First-principles data

SevenNet-l3i5 (machine-learned potential) gives NbMo8 in I4/mmm a formation energy per atom of 0.0 eV atom⁻¹.
r2SCAN gives monoclinic VTa₄S₈ in Cm, monoclinic a formation energy per atom of -1.2 eV atom⁻¹.
MACE-MPA-0 (machine-learned potential) gives orthorhombic Ga₉Cd₂ZnLa₃ in F222, orthorhombic a formation energy per atom of -0.5 eV atom⁻¹.
PBEsol predicts that a sheet of SnSe in P21/m (1 layer) (remark: doubtful: it includes the strain energy of another functional's geometry) has a formation energy per atom of -0.4 eV atom⁻¹.